First-principles data

WMo5Ir4Pt2 (No. 25), neutral Mo vacancy (site 3 of 5), 48-atom supercell, referenced to the pure elements / PBEsol / ΔEf: 3.6 eV
TiVN (No. 65) / r2SCAN / N(E) within ~0.4 eV of EF: 0.703 states/eV per atom / formation energy referenced to the P42/mnm phases of Ti2N and V2N: -0.747 meV per atom
Mg2Hg6SeSTe6 (No. 6) / r2SCAN / formation energy: -0.5 eV atom⁻¹
BaSr3Cu4O8 (No. 8) / MACE-MPA-0 (machine-learned potential) / formation energy: -1.8 eV atom⁻¹
Nb10MoW (No. 12) / PBEsol / longitudinal sound speed in the polycrystalline material: 5.025 km s⁻¹ / polycrystalline shear wave velocity: 1.915 km s⁻¹ / Debye temperature from elastic constants: 251.1 K
La2I5 (No. 11), (110) face, 7.7 Å slab / SOGGA / electron affinity χ: 3.9 eV
Ni3Al2 (No. 43), (100) face, 8.4 Å slab / LDA (remark: doubtful: it includes the strain energy of another functional's geometry) / γ_surf: 2.2 J/m2
Sc2InSe (R-3m), Ge substituting for In, 1 in 7 / r2SCAN / unit cell dimension a: 3.747 Å / length of lattice vector c: 21.93 Å / average distance from the dopant site to its 6 nearest neighbors: 2.772 Å / volume change per atom: -0.805 %
Au2SiO3 (Cc) / HSE06 / strong-absorption onset (α = 10 μm⁻¹): 3.872 eV / reflectance R at λ = 589 nm: 15.07 % / index of refraction n for 589 nm light: 2.269 / Im(ñ) at 589 nm: 0.000 / index of refraction n for 193 nm light: 1.993 / Im(ñ) at 193 nm: 1.012
AlB2-type zirconium boride / vdW-DF-cx / N(E) within ~0.4 eV of EF: 0.105 states/eV per atom
KBa2BiO5 (No. 71), (010) face, 12.9 Å slab / r2SCAN / electron affinity χ: 3.6 eV
AlB2-type hafnium diboride (No. 191), (11-20) face, 6.3 Å slab / r2SCAN / work function: 4.3 eV [measured: HfB2 (P6/mmm): work function = 3.83 eV]
HfGe2 (hafnium digermanide) (No. 180), (0001) face, 21.0 Å slab / r²SCAN+SOC (remark: doubtful: it includes the strain energy of another functional's geometry) / γ_surf: 1.7 J/m2
Mg2Sc6O (No. 225), (111) face, 10.4 Å slab / HSE06 (remark: doubtful: it includes the strain energy of another functional's geometry) / γ_surf: 1.2 J/m2
Pb7HgTe8 (Pmmm), Sb substituting for Te (site 1 of 5), 1 in 16 / HSE06 / theoretical width of the largest electronic gap close to EF: 0.246 eV / theoretical E_LUMO − E_HOMO: 0.000 eV
CsCuSe (No. 63), (100) face, 10.9 Å slab / r²SCAN+rVV10+SOC / theoretical Eg^dir: 1.201 eV